Computed values

- Bi2AuNpO8 (space group P-1, triclinic): DFT-HSE06 calculated smallest valence-to-conduction band separation at the same k-point 2.34 eV, calculated Eg (with SOC) 2.02 eV, calculated smallest same-k valence-to-conduction gap with SOC 2.16 eV
- Sr3Pd2Ag (space group Pnma, orthorhombic): DFT-r2SCAN PDOS(EF) of strontium 4d orbitals per eV per atom of Sr 0.53, PDOS(EF) of palladium 4d orbitals per eV per atom of Pd 0.11, PDOS(EF) of silver 4d orbitals per eV per atom of Ag 0.041
- Na2YPuS4 (space group P2/m, monoclinic): DFT-r2SCAN E_f -2.04 eV/atom
- Sr6Pt(CN2)2N3 (space group P21212): DFT-HSE06 calculated bandgap 1.05 eV